Simulation summary

## Ca3Au7Sn2Ge2 [#44]
DFT-r2SCAN results
Au 5d orbital occupancy per atom: 9.7
Au 5d-band center vs. EF (occupied states): -4.87 eV
Sn 5s orbital occupancy per atom: 1.6
Sn 5s-band center vs. EF (occupied states): -7.60 eV
Sn 5p orbital occupancy per atom: 3.1
Sn 5p-band center vs. EF (occupied states): -3.43 eV